With ωB97X-D3(BJ), we obtain for gaseous ReO(NMe2)⁺ (quartet, cation of: (dimethylamido)oxorhenium) a R_Re–O of 1.663 Å, a R_Re–N of 1.844 Å and a N–Re–O angle of 130 deg. With ωB97X-D3(BJ), we obtain for gaseous ReOF5 (name: pentafluorooxorhenium) a R_Re–O of 1.665 Å, a shortest center-to-ligand Re-F distance of 1.828 Å, a longest Re(center)–F(ligand) distance of 1.881 Å, a smallest F–Re–F valence angle of 85 deg, a maximum F-Re-F angle of 171 deg and a min ∠F-Re-O of 94 deg.